DFT results

DFT (LDA) predicts that monoclinic CdMnTe2 (space group Cm) (biaxially strained by -1% in the (001) plane) has a net moment of 0.00 μB per atom.
hybrid DFT (HSE06) gives hexagonal NiSn2U2Zn (space group P-6m2) a net moment of 1.07 μB per atom.
optB88-vdW predicts that tetragonal Br2Cl4CsIrRb (space group I-4m2) (+3.6% biaxial strain in (001), no Poisson relaxation) (remark: doubtful: the smearing may have much effect on the result) has a net moment of 0.00 μB per atom.
DFT-PBEsol predicts that monoclinic CoFe2Ni2Pt2 (space group C2/m) (keeping the Fe2Pt2PdNi2 lattice) has a net moment of 1.35 μB per atom.
r2SCAN+rVV10 gives MnSe (space group P-3m1) (-1% biaxial strain in the (0001) plane) a net moment of 0.00 μB per atom.
PBEsol+SOC gives trigonal RuI3 (ruthenium(III) iodide) (space group P-31m) a net moment of 0.00 μB per atom.
hybrid DFT (HSE06) predicts that rhombohedral CaFeO6Sb2 (space group R3) has a net moment of 0.40 μB per atom.
PBEsol+SOC gives trigonal Fe2Pt (space group P-3m1) (at a pressure of 5 GPa) a net moment of 1.99 μB per atom.
BLYP predicts that rhombohedral Ba6N6ORe2 (space group R-3) has a net moment of 0.00 μB per atom.
r2SCAN-L predicts that hexagonal CrMoPt6 (space group P-6m2) has a net moment of 0.39 μB per atom.
DFT-PBEsol gives tetragonal Au2CrNi (space group I-4m2) (-3.6% [110] uniaxial strain, lateral dimensions fixed) a net moment of 0.00 μB per atom.
rMS-RPBEl gives cubic Co4NbRu (space group F-43m) a net moment of 1.15 μB per atom.
DFT-PBEsol gives monoclinic Cu4GeNi2O10Si (space group Cm) (+2.25% [001] uniaxial strain) (remark: doubtful: two programs disagree under PBEsol) a net moment of 0.23 μB per atom.
DFT-PBEsol gives orthorhombic Co3Ni2Rh (space group Amm2) (biaxially strained by +1.2% in the (001) plane) a net moment of 1.22 μB per atom.
MS0 predicts that rhombohedral Ba3FeO8Ru (space group R3m) has a net moment of 0.15 μB per atom.
DFT-PBEsol gives cubic DyNi2Pb (space group Fm-3m) a net moment of 1.25 μB per atom.